Simulation summary

* PaNiBa₂O₆ in Fm3̄m: r2SCAN meta-GGA spin-wave bandwidth 395 meV, spin-wave exchange stiffness D 2120 meV Å², micromagnetic exchange constant 5.8 pJ/m
* HfZrCoCu in Amm2: r2SCAN meta-GGA spin-wave bandwidth 239 meV, max. magnon speed 52 km/s
* TiNa₂Cl₄ in Pbam: r2SCAN+U spin-wave bandwidth 9.0 meV, max. magnon speed 5.2 km/s
* Ni2FeS4 in Fd-3m: r2SCAN meta-GGA spin-wave bandwidth 247 meV, spin-wave exchange stiffness D 2330 meV Å², micromagnetic exchange constant 15 pJ/m
* SrNi2Sn2O7 in I4/mmm: r2SCAN meta-GGA spin-wave bandwidth 93 meV, lowest magnon propagation speed 2.7 km/s
* AuMnTi₂ in P4/mmm: r2SCAN meta-GGA (remark: With all its spins parallel, the crystal lies 8.9 meV per spin above this order in r2SCAN, which is far less than in the model. So its spins don't follow the model, and none of these values can be relied on) spin-wave bandwidth 358 meV, max. magnon speed 29 km/s, lowest magnon propagation speed 15 km/s
* CrFeMnO₄ in P4₁22: r2SCAN meta-GGA spin-wave bandwidth 91 meV
* Au₃FeSc₄ in P4/mmm: r2SCAN meta-GGA spin-wave bandwidth 419 meV
* Ti₄Zn₃LaO₁₂ in Im3̄: r2SCAN meta-GGA spin-wave bandwidth 553 meV
* rock salt europous oxide: r2SCAN+U spin-wave bandwidth 15 meV, spin-wave exchange stiffness D 29 meV Å², micromagnetic exchange constant 2.5 pJ/m [experimental value: spin-wave stiffness = 10.8 meV Å²]
* Sc2CoSi in Amm2: r2SCAN meta-GGA spin-wave bandwidth 537 meV, max. magnon speed 76 km/s, lowest magnon propagation speed 29 km/s
* GaMn₃Ti₄ in Pmmm: r2SCAN meta-GGA spin-wave bandwidth 495 meV
* Fe₂TiSc in P4/mmm: r2SCAN meta-GGA spin-wave bandwidth 1280 meV, spin-wave exchange stiffness D 1400 meV Å², micromagnetic exchange constant 22 pJ/m
* manganese(II) borohydride (Mn(BH₄)₂) in I4₁/acd: r2SCAN meta-GGA spin-wave bandwidth 15 meV, max. magnon speed 7.3 km/s
* AlMn₄Ti₅ in P4/mmm: r2SCAN meta-GGA spin-wave bandwidth 395 meV
* Zn₂FeSc₃ in P4/mmm: r2SCAN meta-GGA spin-wave bandwidth 475 meV